Relaxed structures from a DFT study of amorphous Ru48Al12C40; melt-quenched

They can include metastable forms, forms that only their symmetry keeps from distorting, and reference structures, such as a clean host or a free molecule. Many lattices were held, and may come from another functional. Learned potentials proposed many of the starting structures, and made any amorphous part.

A cell of the glass (17 Al, 56 C and 67 Ru atoms), relaxed in PBEsol with its volume free:
140
Lattice="11.6566 0 0 0 11.6566 0 0 0 11.6566" pbc="T T T"
Al 6.94 0.128 0.132
Ru 6.114 2.538 0.082
Ru 2.083 7.428 0.139
C 10.5 11.527 0.127
Ru 3.218 2.78 0.223
Ru 4.661 6.94 0.184
C 3.005 9.273 0.322
Ru 5.47 9.643 0.279
C 11.37 10.427 0.251
Ru 11.316 1.792 0.484
C 8.025 2.636 0.706
Al 11.264 7.727 0.742
Ru 9.551 3.917 0.815
C 1.412 2.516 0.853
C 6.06 5.853 0.927
C 4.663 1.648 1.148
Al 3.066 5.22 1.173
Ru 1.215 9.72 1.246
Ru 9.107 0.665 1.422
C 9.683 5.757 1.461
Ru 7.958 9.75 1.486
Al 6.588 7.775 1.685
C 1.289 6.575 1.784
Ru 1.985 0.692 2.011
Ru 7.689 5.463 1.99
C 6.176 10.597 2.008
Ru 3.617 8.665 2.201
Ru 11.461 5.474 2.434
Al 11.368 11.474 2.379
Ru 4.593 0.111 2.499
C 2.908 10.566 2.509
Ru 7.634 2.691 2.628
Ru 4.693 3.045 2.596
Ru 1.709 3.401 2.654
Ru 5.01 5.833 2.686
Ru 9.402 7.408 2.666
C 9.585 9.36 2.728
C 9.472 10.745 2.734
Ru 10.719 2.72 3.004
C 6.373 4.286 3.066
C 3.415 4.561 3.174
Al 0.144 8.207 3.216
Ru 7.315 0.135 3.269
C 5.126 7.771 3.271
C 0.88 1.71 3.404
Ru 2.191 6.097 3.556
Ru 5.849 9.628 3.745
C 0.243 4.086 3.878
C 8.373 5.848 3.888
Ru 1.527 10.188 3.92
C 8.943 3.446 4
Al 2.976 1.681 4.219
C 6.084 3.664 4.283
Ru 6.967 7.226 4.273
Ru 9.787 0.432 4.423
Al 5.611 1.615 4.417
C 8.846 4.744 4.621
C 0.119 11.513 4.631
Ru 8.804 9.42 4.672
C 0.746 1.169 4.758
C 9.337 2.333 4.786
Al 3.95 10.716 4.921
Ru 4.26 4.605 4.969
C 8.155 11.29 5.029
Al 10.089 6.803 5.064
C 2.534 7.273 5.101
Ru 4.373 7.735 5.076
C 6.945 8.937 5.297
C 5.652 6.122 5.409
Ru 0.313 5.122 5.451
Ru 0.801 7.888 5.611
Ru 11.11 2.458 5.748
Ru 6.558 11.651 5.947
C 1.617 9.785 6.015
Ru 2.026 0.139 6.106
Ru 11.321 10.274 6.124
C 9.899 8.893 6.215
Ru 6.412 3.547 6.281
Ru 3.898 2.255 6.462
C 5.861 1.697 6.593
C 3.141 4.158 6.584
Ru 9.397 4.643 6.588
Ru 8.54 1.804 6.721
C 5.853 5.609 6.705
Ru 5.641 9.51 6.717
Ru 2.533 6.184 6.778
Ru 8.016 8.095 6.87
C 11.282 4.067 6.985
C 10.35 1.114 7.118
C 9.021 6.423 7.204
C 7.963 3.535 7.54
C 3.146 0.813 7.645
C 0.914 7.066 7.638
C 11.008 11.63 7.609
Ru 1.478 3.83 7.668
Ru 10.584 7.662 7.707
Ru 5.071 7.186 7.813
Ru 1.801 8.935 7.824
C 3.874 8.986 7.815
Al 1.182 1.411 8.07
Ru 4.308 4.654 8.097
Ru 7.359 5.483 8.113
Ru 5.127 0.488 8.156
C 6.64 8.523 8.257
Al 9.838 10.059 8.345
Ru 10.56 2.698 8.382
C 4.481 10.145 8.51
Al 7.788 0.413 8.709
C 3.417 6.418 8.661
Ru 6.786 2.853 9.092
Ru 2.738 11.064 9.173
Ru 3.423 2.123 9.279
C 0.927 4.752 9.331
C 1.079 10.111 9.316
Ru 6.336 10.095 9.458
Ru 0.549 6.678 9.63
Ru 11.391 0.242 9.678
C 2.586 7.018 9.687
Ru 8.425 8.354 9.655
C 5.352 1.54 9.801
Al 9.183 4.361 9.776
C 8.02 6.35 9.81
C 10.366 7.541 9.754
Ru 3.82 8.638 9.869
Al 6.15 7.423 10.044
C 4.133 3.819 10.143
Ru 0.964 2.959 10.178
C 10.732 2.201 10.279
C 5.534 3.92 10.3
Ru 11.349 9.246 10.296
Ru 2.633 5.097 10.425
Ru 8.927 10.901 10.602
Ru 8.795 1.985 10.665
Ru 6.905 5.119 10.971
C 7.5 9.478 11.099
C 3.596 10.23 11.114
Ru 4.479 0.43 11.197
Al 1.857 0.57 11.164
Ru 9.528 6.376 11.174
Al 0.205 4.908 11.595

A cell of the glass (17 Al, 56 C and 67 Ru atoms), relaxed in PBEsol with its volume free:
140
Lattice="11.6803 0 0 0 11.6803 0 0 0 11.6803" pbc="T T T"
Ru 4.135 5.61 0.135
Al 6.764 9.098 0.11
Al 7.523 0.178 0.234
Al 5.09 3.359 0.195
C 9.414 2.279 0.299
C 10.925 5.298 0.316
Ru 1.313 5.587 0.295
Ru 8.772 7.608 0.384
C 5.361 0.156 0.527
Ru 7.023 5.513 0.711
C 1.954 0.098 0.942
Ru 3.65 1.075 1.042
Ru 1.757 9.816 0.966
Ru 10.115 10.578 1.079
C 3.732 9.413 1.213
Al 11.436 1.225 1.444
C 6.935 3.549 1.432
Ru 4.962 7.799 1.359
Ru 11.343 8.029 1.573
Ru 11.563 3.7 1.676
Ru 2.921 3.707 1.788
C 9.464 8.811 1.813
Ru 9.858 5.722 1.948
Ru 5.493 10.428 1.883
Ru 8.847 2.903 2.025
Al 2.676 6.698 2.087
C 7.94 6.426 2.22
C 8.533 11.347 2.167
C 8.352 1.067 2.492
C 6.21 3.013 2.514
Al 5.066 5.456 2.59
C 1.36 4.602 2.664
Ru 7.298 8.509 2.668
C 1.073 9.113 2.657
C 3.309 1.968 2.829
C 7.471 10.548 2.833
Ru 2.17 0.139 3.047
C 10.043 4.005 3.085
Ru 3.24 9.14 3.124
C 11.132 6.685 3.161
C 5.363 8.315 3.291
C 0.255 0.407 3.389
Ru 9.963 0.296 3.622
Al 1.314 2.539 3.608
C 7.982 6.717 3.593
C 6.471 11.329 3.632
Ru 4.74 3.309 3.718
Ru 4.647 0.644 3.838
Ru 7.102 1.856 3.792
Ru 9.776 8.034 3.752
Ru 1.058 7.583 3.878
Ru 11.512 4.925 4.034
Ru 2.678 5.228 4.073
Ru 0.11 10.118 4.11
C 9.867 9.986 4.432
C 3.443 10.866 4.523
Ru 5.233 9.869 4.617
Ru 9.521 2.944 4.746
Ru 6.813 5.3 4.659
C 7.69 3.561 4.833
Ru 4.662 7.255 4.81
C 2.703 7.123 4.897
Ru 7.899 10.136 4.887
Ru 0.49 0.776 5.361
C 9.911 1.068 5.479
C 4.769 1.922 5.474
Al 8.783 6.533 5.616
C 3.218 4.18 5.722
C 4.316 3.281 5.833
Ru 1.35 3.519 5.958
C 11.461 4.764 6.042
C 5.75 5.997 6.08
Ru 1.597 8.682 6.103
C 0.557 10.492 6.13
Ru 6.36 2.994 6.166
C 4.607 8.751 6.194
C 10.366 3.934 6.298
Ru 11.338 6.713 6.273
Ru 9.907 9.119 6.278
C 6.906 11.12 6.287
C 7.957 8.716 6.383
Ru 2.62 11.117 6.408
Ru 5.206 0.254 6.494
Ru 8.192 0.926 6.486
Ru 2.447 5.979 6.57
C 3.388 9.254 6.684
C 1.403 1.781 7.005
Ru 10.625 2.089 6.98
C 7.265 7.802 7.234
C 11.349 10.304 7.23
Ru 3.4 2.099 7.343
Ru 4.744 4.857 7.299
C 1.174 7.353 7.484
C 7.689 2.573 7.607
Ru 7.347 5.685 7.629
Ru 5.321 7.457 7.581
Ru 7.717 10.187 7.82
C 3.755 0.158 7.866
C 8.151 3.845 7.912
Ru 10.002 4.556 8.22
Al 9.722 7.164 8.225
Al 9.805 11.28 8.159
Ru 0.557 0.349 8.266
Ru 0.144 8.747 8.379
Ru 4.063 9.935 8.462
Ru 0.91 3.054 8.589
Al 0.73 5.518 8.564
C 3.393 5.499 8.579
C 10.448 1.438 8.899
Ru 6.187 3.238 8.957
Ru 2.564 7.303 8.96
Al 7.596 1.012 9.142
C 4.462 2.192 9.1
C 10.707 2.82 9.189
Ru 7.507 7.894 9.306
Ru 3.448 3.811 9.639
Al 5.554 5.6 9.621
C 6.909 9.861 9.607
Ru 3.034 0.736 9.665
Al 1.972 9.998 9.696
C 5.518 9.88 9.839
C 1.257 1.503 9.875
Al 8.27 5.059 10.071
C 9.324 7.872 10.186
C 1.279 6.613 10.295
Ru 4.896 7.972 10.251
Ru 8.756 9.917 10.442
Ru 10.964 6.631 10.48
Ru 5.508 1.329 10.641
Ru 9.676 0.849 10.723
C 10.553 10.753 10.823
Ru 10.286 3.671 10.947
Al 11.553 9.008 10.944
Ru 0.605 0.045 11.093
Ru 4.202 10.507 11.202
Ru 1.396 2.775 11.322
Ru 7.637 2.885 11.339
Al 2.675 7.852 11.417
C 2.712 4.204 11.483
C 5.82 6.747 11.462

A cell of the glass (17 Al, 56 C and 67 Ru atoms), relaxed in PBEsol with its volume free:
140
Lattice="11.6682 0 0 0 11.6682 0 0 0 11.6682" pbc="T T T"
Al 1.835 0.498 0.032
Ru 7.416 1.807 0.012
C 2.463 8.689 0.036
C 0.696 2.567 0.072
C 6.181 5.51 0.078
Ru 2.939 5.591 0.154
Ru 0.821 9.867 0.215
Ru 9.692 4.926 0.271
C 8.677 3.283 0.476
C 3.856 0.131 0.734
Ru 5.706 11.045 0.688
Ru 2.663 2.814 0.808
Ru 10.362 8.16 1.017
Al 8.102 6.644 1.088
C 5.959 9.095 1.113
C 1.048 5.606 1.156
Ru 4.032 8.279 1.197
Ru 7.937 9.359 1.241
Ru 7.093 4.232 1.339
C 9.942 0.798 1.353
Ru 1.444 7.571 1.498
Al 5.286 1.815 1.552
C 0.964 11.259 1.715
Ru 0.312 1.508 1.803
C 3.836 6.349 1.876
C 0.153 9.006 2.02
Al 7.865 0.172 2.128
Ru 9.196 2.43 2.241
Ru 10.752 10.854 2.306
Ru 2.75 0.492 2.384
Ru 5.797 6.313 2.398
Ru 11.189 5.755 2.48
C 9.58 7.002 2.665
C 9.133 8.341 2.669
C 1.858 2.317 2.817
C 2.657 3.53 2.769
Ru 4.685 3.872 2.776
Ru 2.313 5.454 2.877
C 3.674 9.286 2.978
Ru 5.83 9.095 3.148
C 6.695 4.709 3.186
Ru 8.667 5.333 3.356
Ru 1.431 9.652 3.412
C 10.45 4.177 3.49
C 3.497 10.597 3.463
Ru 3.839 7.417 3.696
Ru 8.54 9.829 3.793
C 6.79 10.752 3.809
Ru 5.123 0.202 3.855
C 8.295 1.657 3.894
C 5.101 2.186 3.854
Al 0.735 7.34 3.986
Ru 0.486 3.16 4.062
C 5.821 7.347 4.072
C 9.986 11.153 4.09
Ru 6.865 3.016 4.191
Ru 3.159 2.36 4.428
Al 0.194 0.534 4.523
Ru 9.595 2.833 4.819
Al 9.523 7.54 4.814
Al 5.365 5.346 4.999
C 2.295 5.843 4.957
Ru 2.685 11.515 5.044
Ru 10.793 5.235 5.257
C 0.927 9.012 5.334
Ru 8.748 0.356 5.357
C 3.544 6.31 5.474
Ru 7.094 7.142 5.548
Ru 10.707 9.911 5.466
C 1.02 5.907 5.611
C 1.816 3.116 5.738
Al 8.024 4.723 5.691
Ru 6.505 10.414 5.727
C 1.772 9.964 5.948
C 5.362 0.342 6.234
Al 5.279 2.663 6.153
Ru 3.328 4.34 6.273
C 5.869 8.566 6.268
Ru 0.13 7.507 6.443
C 9.714 1.669 6.473
Ru 0.016 2.397 6.46
C 3.972 0.277 6.554
C 4.64 8.825 6.894
C 6.537 0.715 6.966
Ru 7.788 2.369 6.998
C 10.769 4.021 7.02
Ru 0.816 11.415 7.045
Ru 2.702 1.846 7.068
Ru 3.27 10.14 7.241
C 10.59 10.564 7.325
Ru 0.75 4.997 7.42
Ru 4.49 6.792 7.365
Al 9.443 7.842 7.513
Al 8.262 10.615 7.613
C 3.965 3.159 7.822
Ru 9.237 4.915 7.836
Al 6.84 5.994 7.831
C 1.385 6.955 7.946
Ru 7.094 8.522 7.866
Ru 9.958 0.706 8.13
C 7.576 3.981 8.325
C 2.726 6.639 8.313
C 11.252 9.981 8.431
C 2.074 0.568 8.524
Ru 1.201 8.838 8.572
Ru 5.707 3.502 8.667
Ru 11.097 3.205 9.038
Ru 3.177 4.68 8.982
Ru 11.09 6.691 8.964
C 2.982 9.436 9.049
Ru 6.735 0.838 9.066
Al 5.04 9.187 9.1
C 1.243 4.208 9.245
C 8.528 0.036 9.56
Al 8.577 2.561 9.557
Ru 0.424 11.555 9.702
C 2.691 0.318 9.752
C 10.917 1.381 9.794
C 6.914 8.214 9.787
Ru 1.874 2.356 9.888
C 9.428 5.7 9.944
Al 5.114 5.982 9.894
C 10.632 4.917 10.094
Ru 7.5 5.034 10.14
Ru 3.285 7.69 10.073
Ru 10.77 9.178 10.136
Ru 8.734 7.569 10.23
Ru 7.289 10.139 10.189
C 6.013 2.296 10.256
C 5.479 11.026 10.311
Ru 4.371 1.158 10.711
Al 0.849 7.319 10.819
Ru 3.465 10.329 10.811
C 3.198 3.821 10.852
Ru 0.584 4.475 11.156
Ru 5.118 3.83 11.282
C 9.224 9.284 11.359
Ru 9.317 11.335 11.413
Ru 10.359 2.225 11.516
Ru 6.234 7.554 11.475
